{"formula": "C4H12Br4FeAs", "sg": "F-43m", "case": "at 3 GPa", "xc": "PBEsol+SOC", "largest local spin magnetic moment μ_spin [μ_B]": 3.619, "largest single-atom μ_orb (magnitude) [μ_B]": 0.066}
{"formula": "NaAlSTe", "sg": "I212121", "xc": "DFT (LDA)", "remark": "doubtful: it includes the strain energy of another functional's geometry", "formation enthalpy [eV atom⁻¹]": -0.95}
{"formula": "BaPbHfNbO6", "sg": "P4/nmm", "xc": "vdW-DF3-opt1", "remark": "doubtful: it includes the strain energy of another functional's geometry", "total-energy difference E − E(ordered F-43m) [meV/atom]": 3.871}
{"formula": "InGa3As2Bi2", "sg": "Pmm2", "xc": "PET-OMat-S (machine-learned potential)", "remark": "without LO-TO splitting", "maximum zone-center phonon frequency (no LO-TO splitting) [cm-1]": 206}
{"formula": "ScHf2N3", "sg": "P-3m1", "xc": "DFT (LDA)", "remark": "doubtful: it includes the strain energy of another functional's geometry", "formation enthalpy [eV atom⁻¹]": -2.51}
{"formula": "UCdO4", "sg": "Cmmm", "case": "+2.4% uniaxial strain along [001], other dimensions held", "xc": "DFT-r2SCAN", "mean NN distance [Å]": 2.080, "shortest U–neighbor distance in the first coordination shell [Å]": 1.936, "maximum first-shell U–neighbour separation r_max [Å]": 2.206}
{"formula": "AsAt3", "sg": "R-3", "xc": "rev-vdW-DF2", "bulk elastic modulus [GPa]": 15}
{"formula": "ZrSnO4", "sg": "P-421m", "xc": "DFT-HSE06", "density ρ [g/cm3]": 6.093, "mean NN distance [Å]": 2.070}
{"formula": "AgGa2S3Cl", "sg": "Cm", "xc": "DFT-HSE06", "calculated electronic band gap [eV]": 2.63}
{"formula": "La2AuZnSi2", "sg": "P-6m2", "xc": "rSCAN", "calculated electronic band gap [eV]": 0.00}
{"formula": "InGa2AlP2N2", "sg": "P2", "case": "+2% [010] uniaxial strain", "xc": "DFT-r2SCAN", "maximum first-shell P–neighbour separation r_max [Å]": 2.436, "avg. transverse strain ε_T [%]": -0.669}
{"formula": "Ba2BiBr", "sg": "R-3m", "xc": "SCAN+rVV10", "calculated lowest direct bandgap [eV]": 1.040}